Relaxed structures from a DFT study of gaseous MgCp(NEt2); name: (cyclopentadienyl)(diethylamido)magnesium

They can include metastable forms and fragments. An ion may have rearranged or come apart. Learned potentials proposed many of the starting structures.

The neutral form of MgCp(NEt2) (9 C, 15 H, 1 Mg and 1 N atoms, singlet), relaxed in ωB97X-D3(BJ):
26
pbc="F F F"
Mg -0.03 0.265 0.468
C -0.259 0.156 2.766
C 0.971 0.81 2.48
C 0.675 2.022 1.797
C -0.737 2.116 1.66
C -1.315 0.963 2.26
H -0.374 -0.789 3.301
H 1.965 0.455 2.756
H 1.403 2.76 1.456
H -1.283 2.939 1.196
H -2.382 0.746 2.337
C -1.246 1.149 -2.174
C -0.533 -0.177 -2.413
N 0.072 -0.66 -1.195
C 0.763 -1.916 -1.36
C 1.379 -2.372 -0.042
H -0.536 1.918 -1.817
H -2.043 1.036 -1.416
H -1.718 1.54 -3.089
H 0.225 -0.037 -3.215
H -1.265 -0.909 -2.821
H 1.569 -1.839 -2.124
H 0.079 -2.711 -1.73
H 0.599 -2.508 0.73
H 2.107 -1.627 0.33
H 1.913 -3.33 -0.141

The cation of MgCp(NEt2) (9 C, 15 H, 1 Mg and 1 N atoms, charge +1, doublet), relaxed in ωB97X-D3(BJ):
26
pbc="F F F"
Mg -0.024 0.305 0.534
C -0.315 0.158 2.762
C 0.949 0.766 2.511
C 0.72 1.995 1.823
C -0.688 2.146 1.65
C -1.328 1.011 2.229
H -0.484 -0.768 3.314
H 1.919 0.386 2.837
H 1.483 2.719 1.533
H -1.189 3.005 1.201
H -2.405 0.851 2.304
C -1.288 1.13 -2.162
C -0.576 -0.185 -2.439
N 0.075 -0.694 -1.255
C 0.796 -1.939 -1.377
C 1.43 -2.347 -0.056
H -0.578 1.909 -1.835
H -2.071 1.007 -1.393
H -1.783 1.506 -3.067
H 0.187 -0.079 -3.235
H -1.276 -0.961 -2.806
H 1.553 -1.822 -2.177
H 0.093 -2.709 -1.75
H 0.666 -2.496 0.726
H 2.16 -1.595 0.288
H 1.973 -3.297 -0.159

The anion of MgCp(NEt2) (9 C, 15 H, 1 Mg and 1 N atoms, charge -1, doublet), relaxed in ωB97X-D3(BJ):
26
pbc="F F F"
Mg 0.18 1.397 0.372
C -0.595 3.456 -0.845
C -1.747 2.74 -0.433
C -1.762 1.497 -1.121
C -0.614 1.443 -1.95
C 0.112 2.651 -1.775
H -0.278 4.43 -0.47
H -2.49 3.082 0.29
H -2.515 0.714 -1.014
H -0.328 0.61 -2.595
H 1.05 2.913 -2.268
C 0.241 -1.723 2.867
C 1.123 -1.088 1.777
N 0.393 -0.555 0.649
C -0.047 -1.576 -0.272
C 1.039 -2.057 -1.252
H 0.849 -2.131 3.697
H -0.371 -2.547 2.463
H -0.447 -0.966 3.278
H 1.886 -1.842 1.471
H 1.698 -0.268 2.247
H -0.894 -1.192 -0.869
H -0.451 -2.471 0.255
H 0.664 -2.851 -1.926
H 1.389 -1.212 -1.867
H 1.913 -2.457 -0.711
